We ran DFT-HSE06 on Fe replacing Si in alpha-quartz silicon dioxide [P3221, no. 154] (1 in 9) and found that its computed gap between filled and empty levels is 2.300 eV, its net spin moment of the cell is 4 μB and its largest spin moment on one atom is 3.234 μB.